Computed values

With r2SCAN, we obtain for tetragonal Sc₄CSb₂ (#139) a ⟨ε2^inter⟩ (λ = 800–2500 nm) of 20.9, an average C_abs/V of a small sphere in water (λ = 700–1350 nm) of 10.1 μm² per μm³ and an average C_abs/V of a small sphere in water (λ = 400–700 nm) of 11.9 μm² per μm³.
Calculations on monoclinic Ta₅ZrC₅ (#12) with r2SCAN yield a ⟨ε2^inter⟩ (λ = 800–2500 nm) of 32.8, an average C_abs/V of a small sphere in water (λ = 700–1350 nm) of 5.8 μm² per μm³ and an average C_abs/V of a small sphere in water (λ = 400–700 nm) of 13.8 μm² per μm³.
With r2SCAN, we obtain for orthorhombic InPdCa (#62) a ⟨ε2^inter⟩ (λ = 800–2500 nm) of 34.5, an average C_abs/V of a small sphere in water (λ = 700–1350 nm) of 5.9 μm² per μm³ and an average C_abs/V of a small sphere in water (λ = 400–700 nm) of 24.8 μm² per μm³.
With r2SCAN, we obtain for rhombohedral Cr₃Cu₃Te₈ (#166) a ⟨ε2^inter⟩ (λ = 800–2500 nm) of 19.2, an average C_abs/V of a small sphere in water (λ = 700–1350 nm) of 10.04 μm² per μm³ and an average C_abs/V of a small sphere in water (λ = 400–700 nm) of 17.2 μm² per μm³.
With r2SCAN, we obtain for orthorhombic ZnPdY (#62) a ⟨ε2^inter⟩ (λ = 800–2500 nm) of 41.3, an average C_abs/V of a small sphere in water (λ = 700–1350 nm) of 4.7 μm² per μm³ and an average C_abs/V of a small sphere in water (λ = 400–700 nm) of 22.9 μm² per μm³.
Calculations on tetragonal Ni₅Mn₂Ge (#123) with r2SCAN yield a ⟨ε2^inter⟩ (λ = 800–2500 nm) of 37.8, an average C_abs/V of a small sphere in water (λ = 700–1350 nm) of 5.1 μm² per μm³ and an average C_abs/V of a small sphere in water (λ = 400–700 nm) of 15.7 μm² per μm³.
With r2SCAN, we obtain for orthorhombic SnNbHf₂ (#63) a ⟨ε2^inter⟩ (λ = 800–2500 nm) of 35.1, an average C_abs/V of a small sphere in water (λ = 700–1350 nm) of 5.2 μm² per μm³ and an average C_abs/V of a small sphere in water (λ = 400–700 nm) of 11.6 μm² per μm³.
With r2SCAN, we obtain for Ni2GeSi (P21/m) a ⟨ε2^inter⟩ (λ = 800–2500 nm) of 18.1, an average C_abs/V of a small sphere in water (λ = 700–1350 nm) of 6.4 μm² per μm³ and an average C_abs/V of a small sphere in water (λ = 400–700 nm) of 13.8 μm² per μm³.